Computed values

rVV10 run on VMn2Se3 in Pm, #6, v_Se^{×} (next to 2 Mn and 2 V), periodic cell with 24 atoms (remark: doubtful) finished: net μ_spin per cell = 0.111 μ_B, largest local spin magnetic moment μ_spin = 3.578 μ_B
LDA run on CdSO4 in Cmcm, #63, N_O (2-fold site), substitution level 1/24 finished: net μ_spin per cell = 1.001 μ_B, largest local spin magnetic moment μ_spin = 0.515 μ_B